compound; space group; experiment; functional; remark; bulk modulus K [GPa]
cubic RuTe2; -; -; PET-OMat-S (machine-learned potential); -; 113
Pt; Fm-3m; bulk modulus = 278.3 GPa (298 K, isothermal); PBE; -; 251
HfTaCSi; P4/mmm; -; MACE-MPA-0 (machine-learned potential); -; 187
C15 SrPd2; -; -; PBEsol; -; 97
B2Al2N3P; Pmm2; -; PET-OMAD-S (machine-learned potential); doubtful: the cell is unstable against strain in DFT; 200
Au5Cu3Sn8; P2/m; -; PET-MAD-S 1.6 (machine-learned potential); -; 81
MgMnTe2; Cm, No. 8; -; MACE-MPA-0 (machine-learned potential); -; 38
CoAlNi2; R3m; -; EAM (force field); doubtful: it relaxed to a cell whose proportions differ from the given one's by over 8%; 117
ScY2AlO6; R3, No. 146; -; PBEsol; -; 169
HfAg3; Pm-3m, No. 221; -; PET-OMat-S (machine-learned potential); -; 102
ScBi2FeO6; R3; -; PET-OMat-S (machine-learned potential); not the ground state; 103
GaIn2PAs2; P3m1; -; PET-OMAD-S (machine-learned potential); -; 60